- bare Mo(110) slab, surface Mo atom (bonded to 10 Mo, and to Cl and Si of the adsorbate; 0.1 Å above the adsorbate-free surface's top heavy atom; one of 3 alike) beside reacted SiMeCl3 (split into CH3Si (on Mo) and 3 × Cl (on Mo)), coverage 0.89 per nm²: RPBE ΔSCF on r2SCAN+rVV10 geometries (remark: its lab check passed, but had no case like this; other products may be lower) core-level Mo 3d5/2 binding energy (from the Fermi level, calibrated to one measured line) 227.85 eV, core-level Mo 3d5/2 binding-energy shift (relative to the substrate's own line) -0.04 eV